DFT results

crystal & space group & functional & calculated smallest direct gap [eV] \\
\hline
CuLi$_{5}$O$_{4}$ & C2/m, no. 12 & evGW@r2SCAN & 4.925 \\